DFT results

Task: estimate the PBEsol+DMFT result for tetragonal CoMn<sub>3</sub> (P4/nmm).
Answer: largest lasting moment of a d shell in the paramagnet 0.659 μB, largest instantaneous moment of a d shell 2.151 μB and mass enhancement of the quasiparticles 1.733

Task: estimate the PBEsol+DMFT result for trigonal TaNb<sub>2</sub>MoCo<sub>8</sub> (P3m1) (pressure: 5 GPa).
Answer: largest lasting moment of a d shell in the paramagnet 0.327 μB, largest instantaneous moment of a d shell 1.790 μB and mass enhancement of the quasiparticles 1.391

Q: What does PBEsol+DMFT give for rhombohedral Mn<sub>2</sub>MoN (R3m) (biaxially strained by -2% in the (11-20) plane)?
A: The largest lasting moment of a d shell in the paramagnet is 1.092 μB, the largest instantaneous moment of a d shell is 2.292 μB and the mass enhancement of the quasiparticles is 1.958.

Task: estimate the PBEsol+DMFT result for trigonal BaMoWO<sub>6</sub> (P-31m).
Answer: largest lasting moment of a d shell in the paramagnet 1.113 μB, largest instantaneous moment of a d shell 1.893 μB and mass enhancement of the quasiparticles 1.735